Simulation summary

formula	space group	system	theory	remark	result
hexagonal YPd$_{3}$Al$_{2}$	P6$_{3}$/mmc	neutral vacancy on the Al sublattice (VAl), 36-atom cell	r2SCAN+SOC	-	density of states N(E) averaged over approximately E$_{F}$ ± 0.4 eV 0.420 states/eV per atom
hexagonal Hf$_{2}$CSi(11-20) surface	P6$_{3}$/mmc	4.9 Å film	HISS	-	density of states N(E) averaged over approximately E$_{F}$ ± 0.2 eV 0.526 states/eV per atom
orthorhombic MnRu$_{5}$	Amm2	-	MS-PBEl	-	calculated E$_{gap}$ 0.00 eV
orthorhombic ZrTiTa$_{2}$Si$_{8}$	Amm2	neutral Zr antisite on the Ta site (ZrTa), 36-atom cell, from the pure elements	HSE06	doubtful: it includes the strain energy of another functional's geometry	formation energy -1.17 eV